DFT results

[detailed balance with unit sticking on rev-vdW-DF2] Cu(Me-amd) adsorbed on Al/Cu-terminated θ-CuAl2(101), Me-amd: N,N'-dimethylacetamidinate (remark: this method missed its lab check on binding energies): log10 of the desorption rate constant in s⁻¹ (200 °C) = -30.2, log10 of the desorption rate constant in s⁻¹ (300 °C) = -21.6, log10 of the desorption rate constant in s⁻¹ (400 °C) = -15.6
[detailed balance with unit sticking on RPBE//rev-vdW-DF2] CH₂CHNH₂ adsorbate on NiAl(100), Al-terminated (remark: the same calculation in rev-vdW-DF2 missed its lab check on binding energies): log10 of the desorption rate constant in s⁻¹ (200 °C) = 0.6, log10 of the desorption rate constant in s⁻¹ (300 °C) = 3.7, log10 of the desorption rate constant in s⁻¹ (400 °C) = 5.9
[detailed balance with unit sticking on optB88-vdW//rev-vdW-DF2] AlH2(iPr-amd) adsorbed on Al/Cu-terminated η2-CuAl(001) (axes b < c < a), iPr-amd: N,N'-diisopropylacetamidinate (remark: the same calculation in rev-vdW-DF2 missed its lab check on binding energies): log10 of the desorption rate constant in s⁻¹ (200 °C) = -3.2, log10 of the desorption rate constant in s⁻¹ (300 °C) = 0.8, log10 of the desorption rate constant in s⁻¹ (400 °C) = 3.5
[detailed balance with unit sticking on optB88-vdW//rev-vdW-DF2] C6H6 adsorbed on Rh(100) (remark: the same calculation in rev-vdW-DF2 missed its lab check on binding energies): log10 of the desorption rate constant in s⁻¹ (200 °C) = -12.3, log10 of the desorption rate constant in s⁻¹ (300 °C) = -7.2, log10 of the desorption rate constant in s⁻¹ (400 °C) = -3.7